Simulation summary

We ran r2SCAN on Sc2MgFeC (P4/mmm) and found that its nearest neighbours (Fe–C) is 1.87 Å, its nearest neighbours (Sc–C) is 2.33 Å and its nearest neighbours (Sc–Mg) is 2.99 Å.

When Nb2MnFe3 (P63/mmc) is calculated with r2SCAN, the nearest neighbours (Fe–Fe) is 2.39 Å, the nearest neighbours (Mn–Fe) is 2.47 Å and the nearest neighbours (Nb–Mn) is 2.85 Å.

When monoclinic Ag2Te2Se (No. 12) is calculated with r2SCAN+rVV10, the nearest neighbours (Te–Te) is 2.68 Å and the nearest neighbours (Ag–Se) is 2.78 Å.

We ran r2SCAN on orthorhombic Ag6AuZn (No. 38) and found that its nearest neighbours (Au–Zn) is 2.82 Å, its nearest neighbours (Ag–Au) is 2.84 Å and its nearest neighbours (Ag–Ag) is 2.86 Å.

When ThCr2Si2 (I4/mmm) is calculated with r2SCAN, the nearest neighbours (Si–Si) is 2.42 Å, the nearest neighbours (Cr–Si) is 2.50 Å and the nearest neighbours (Th–Si) is 3.17 Å.

When SrCCl (C2/m) is calculated with r2SCAN, the nearest neighbours (C–C) is 1.25 Å, the nearest neighbours (Sr–C) is 2.78 Å and the nearest neighbours (Sr–Cl) is 2.93 Å.

When monoclinic KTlHgCl4 (No. 11) is calculated with r2SCAN+rVV10, the nearest neighbours (Hg–Cl) is 2.46 Å, the nearest neighbours (Tl–Cl) is 3.13 Å and the nearest neighbours (K–Cl) is 3.16 Å.

When trigonal K3As2Br9 (No. 164) is calculated with r2SCAN+rVV10, the nearest neighbours (As–Br) is 2.49 Å and the nearest neighbours (K–Br) is 3.61 Å.

When LaAgInGa2 (I-4m2) is calculated with r2SCAN, the nearest neighbours (Ga–Ga) is 2.45 Å, the nearest neighbours (Ag–Ga) is 2.72 Å, the nearest neighbours (In–Ga) is 2.72 Å and the nearest neighbours (La–Ga) is 3.35 Å.

We ran r2SCAN+rVV10 on monoclinic C8H12BrN3O3S (No. 4) and found that its nearest neighbours (H–Br) is 2.23 Å.

When Tl2ScGaCl6 (R-3) is calculated with r2SCAN+rVV10, the nearest neighbours (Sc–Cl) is 2.48 Å, the nearest neighbours (Ga–Cl) is 2.91 Å and the nearest neighbours (Tl–Cl) is 3.18 Å.

When tetragonal FeInNpO6 (No. 102) is calculated with r2SCAN+U, the nearest neighbours (Fe–O) is 2.03 Å, the nearest neighbours (Np–O) is 2.07 Å and the nearest neighbours (In–O) is 2.14 Å.

We ran r2SCAN+rVV10 on orthorhombic C5H5Br2N (No. 29) and found that its nearest neighbours (H–N) is 1.06 Å, its nearest neighbours (C–H) is 1.08 Å, its nearest neighbours (C–N) is 1.34 Å, its nearest neighbours (C–Br) is 1.88 Å and its nearest neighbours (H–Br) is 2.10 Å.

When monoclinic KHgSbS3 (No. 15) is calculated with r2SCAN+rVV10, the nearest neighbours (Sb–S) is 2.39 Å, the nearest neighbours (Hg–S) is 2.47 Å and the nearest neighbours (K–S) is 3.10 Å.

When triclinic BaAg2OsCl8 (No. 2) is calculated with r2SCAN+rVV10, the nearest neighbours (Os–Cl) is 2.31 Å, the nearest neighbours (Ag–Cl) is 2.64 Å and the nearest neighbours (Ba–Cl) is 3.11 Å.

We ran r2SCAN on cubic Ti6PdPt (No. 200) and found that its nearest neighbours (Ti–Ti) is 2.51 Å, its nearest neighbours (Ti–Pd) is 2.82 Å and its nearest neighbours (Ti–Pt) is 2.82 Å.